DFT results

crystal & symmetry & case & theory & remark & result \\
\hline
Pt2 Te1 & P6$_3$/mmc, hexagonal & - & r2SCAN & - & minimum optical phonon frequency ω$_{min}$ at the Γ point (imaginary modes negative) 51.87 cm^-1 \\
Y2PdNiAl4 & Amm2 & - & PET-OMat-S (machine-learned potential) & - & minimum optical phonon frequency ω$_{min}$ at the Γ point (imaginary modes negative) 111.9 cm^-1 \\
NbWS2Te2 & P-6m2 & on the lattice of TiWS2Te2 & r2SCAN+rVV10 & - & minimum optical phonon frequency ω$_{min}$ at the Γ point (imaginary modes negative) 27.41 cm^-1 \\
ordered Ba$_{0.5}$Sr$_{0.5}$In$_2$S$_2$Se$_2$ & C222, orthorhombic & at p = 4 GPa & r2SCAN & - & minimum optical phonon frequency ω$_{min}$ at the Γ point (imaginary modes negative) 37.90 cm^-1 \\
ordered Rb$_2$Se$_{0.5}$S$_{2.5}$ & Cm, monoclinic & - & PBEsol & - & minimum optical phonon frequency ω$_{min}$ at the Γ point (imaginary modes negative) 45.15 cm^-1 \\
As2 Lu1 Na1 O7 & C2, monoclinic & using the NaScAs$_2$O$_7$ cell parameters & PBEsol & - & minimum optical phonon frequency ω$_{min}$ at the Γ point (imaginary modes negative) 56.98 cm^-1; mean electronic dielectric constant ε$_∞$ 3.274; directionally averaged long-wavelength refractive index 1.809 \\
Ge1 Sb1 Te3 & R3m, rhombohedral & -2.4% [1-100] uniaxial strain, lateral dimensions fixed & r2SCAN+rVV10 & - & minimum optical phonon frequency ω$_{min}$ at the Γ point (imaginary modes negative) 42.28 cm^-1 \\
Co2SnGe2 & P-3m1 & - & SevenNet-l3i5 (machine-learned potential) & - & minimum optical phonon frequency ω$_{min}$ at the Γ point (imaginary modes negative) -48.61 cm^-1 \\
Pd2PtSn & P4/mmm & - & HISS & - & minimum optical phonon frequency ω$_{min}$ at the Γ point (imaginary modes negative) 96.38 cm^-1 \\
Na2CuAsS4 & I-42m & - & r2SCAN & - & minimum optical phonon frequency ω$_{min}$ at the Γ point (imaginary modes negative) 74.93 cm^-1 \\
C3 Ge1 Mo1 Ti1 & P3m1, trigonal & +1.6% equibiaxial strain in (0001) & r2SCAN & - & minimum optical phonon frequency ω$_{min}$ at the Γ point (imaginary modes negative) 65.38 cm^-1 \\
W2CuPt & P4/mmm & - & PBEsol & - & minimum optical phonon frequency ω$_{min}$ at the Γ point (imaginary modes negative) 106.3 cm^-1; phonon-induced electrical resistivity parallel to the basal plane at 300 K 19.14 μΩ-cm; ρ$_{ph}$(300 K) along c 22.96 μΩ-cm; electron-phonon interaction constant lambda 0.694; electron MFP at 300 K 4.447 nm \\
S3 Te4 Zn7 & Imm2, orthorhombic & applied [001]–[100] shear of +1.5% & PBEsol & - & minimum optical phonon frequency ω$_{min}$ at the Γ point (imaginary modes negative) 36.57 cm^-1 \\
Mg2AlNbO6 & Fm-3m & - & r2SCAN & - & minimum optical phonon frequency ω$_{min}$ at the Γ point (imaginary modes negative) -322.3 cm^-1 \\
Bi1 Sb1 Sc2 Ti2 & I4mm, tetragonal & - & PET-OMat-S (machine-learned potential) & - & minimum optical phonon frequency ω$_{min}$ at the Γ point (imaginary modes negative) 80.35 cm^-1 \\
Ga1 Li3 & Fm-3m, cubic & at p = 3 GPa & LDA & - & minimum optical phonon frequency ω$_{min}$ at the Γ point (imaginary modes negative) 245.0 cm^-1 \\
Cu2 Ti1 & P6/mmm, hexagonal & - & LDA & - & minimum optical phonon frequency ω$_{min}$ at the Γ point (imaginary modes negative) 81.50 cm^-1 \\
SrAgBi & I41md & at 4 GPa & PBEsol & - & minimum optical phonon frequency ω$_{min}$ at the Γ point (imaginary modes negative) 14.75 cm^-1 \\
Hf1 Nb4 & R-3m, rhombohedral & using the TiNb$_4$ cell parameters & PBEsol & - & minimum optical phonon frequency ω$_{min}$ at the Γ point (imaginary modes negative) 118.1 cm^-1 \\
ordered W$_{0.25}$Mo$_{0.75}$S$_{0.25}$Se$_{1.75}$ & P3m1, trigonal & - & rVV10 & - & minimum optical phonon frequency ω$_{min}$ at the Γ point (imaginary modes negative) 16.17 cm^-1 \\
ordered Cd$_{0.25}$Hg$_{0.25}$Zn$_{0.5}$Se & P3m1, trigonal & - & r2SCAN & - & minimum optical phonon frequency ω$_{min}$ at the Γ point (imaginary modes negative) 20.43 cm^-1 \\
Au1 Ca1 P1 Sr1 & F-43m, cubic & - & N12 & - & minimum optical phonon frequency ω$_{min}$ at the Γ point (imaginary modes negative) 89.31 cm^-1; double refraction (n$_e$ − n$_o$) 0.000 \\
Ga3 P1 Sb2 & I-4m2, tetragonal & at p = 1.5 GPa & PBEsol & - & minimum optical phonon frequency ω$_{min}$ at the Γ point (imaginary modes negative) 44.95 cm^-1; Tr(κ$_L$)/3 at 300 K 16.43 W/m-K; κ$_L$ perpendicular to c at 300 K 17.91 W/m-K; average lattice thermal conductivity of the isotopically pure crystal at 300 K 16.76 W/m-K \\
Al4 Cr3 Fe1 & P4/mmm, tetragonal & - & PET-OMat-S (machine-learned potential) & not the ground state & minimum optical phonon frequency ω$_{min}$ at the Γ point (imaginary modes negative) 127.7 cm^-1 \\
Ge1 Ni2 Sb1 & P-6m2, hexagonal & - & HSE06 & - & minimum optical phonon frequency ω$_{min}$ at the Γ point (imaginary modes negative) 151.0 cm^-1 \\
Hf1 Pt1 S4 & P-3m1, trigonal & -2% equibiaxial strain in (0001) & r2SCAN+D3(BJ) & - & minimum optical phonon frequency ω$_{min}$ at the Γ point (imaginary modes negative) 26.82 cm^-1 \\
K1 Na2 O4 V1 & I-42m, tetragonal & at p = 2.5 GPa & r2SCAN & - & minimum optical phonon frequency ω$_{min}$ at the Γ point (imaginary modes negative) 146.4 cm^-1 \\
Al1 Fe3 Ni2 & P3m1, trigonal & - & PBEsol & doubtful & minimum optical phonon frequency ω$_{min}$ at the Γ point (imaginary modes negative) 87.94 cm^-1 \\
ordered Ga$_{0.5}$Al$_{0.5}$Sb & Pmm2, orthorhombic & - & r2SCAN & - & minimum optical phonon frequency ω$_{min}$ at the Γ point (imaginary modes negative) 47.36 cm^-1; Tr(κ$_L$)/3 at 300 K 35.35 W/m-K; average lattice thermal conductivity of the isotopically pure crystal at 300 K 36.03 W/m-K \\
wurtzite MgSe & - & -2.4% equibiaxial strain in (10-10) & PBEsol & - & minimum optical phonon frequency ω$_{min}$ at the Γ point (imaginary modes negative) 51.20 cm^-1; Tr(κ$_L$)/3 at 300 K 13.48 W/m-K; κ$_L$ perpendicular to c at 300 K 12.78 W/m-K; c-axis lattice thermal conductivity at 300 K 14.88 W/m-K; average lattice thermal conductivity of the isotopically pure crystal at 300 K 14.23 W/m-K \\
Cd6 S5 Se1 & P-3m1, trigonal & - & r2SCAN & - & minimum optical phonon frequency ω$_{min}$ at the Γ point (imaginary modes negative) 39.25 cm^-1 \\
MgHfIr2 & Fm-3m & - & AM05 & - & minimum optical phonon frequency ω$_{min}$ at the Γ point (imaginary modes negative) 157.4 cm^-1 \\